crystal & symmetry & case & theory & result & measured \\
\hline
Cu2SiTe3 & Fdd2 & - & sX-LDA & calculated largest energy gap near the Fermi level 0.683 eV; calculated occupied-unoccupied gap 0.683 eV & - \\
Ta2O5 & Cmmm & Pd substituting for Ta, 12.5% Pd & DD-r2SCANH & calculated largest energy gap near the Fermi level 1.259 eV; calculated occupied-unoccupied gap 1.136 eV; total spin magnetic moment of the cell 1 μB; maximum atom-resolved spin moment 0.341 μB & Ta2O5 (phase not stated): band gap 4.0 eV (n-type) \\
Sn$_2$CdBeAs$_4$ & I$\bar{4}$ & - & r2SCAN & calculated largest energy gap near the Fermi level 0.468 eV; calculated occupied-unoccupied gap 0.468 eV & - \\
AcKCl$_4$ & P4/mmm & - & HISS & calculated largest energy gap near the Fermi level 6.426 eV; calculated occupied-unoccupied gap 6.426 eV & - \\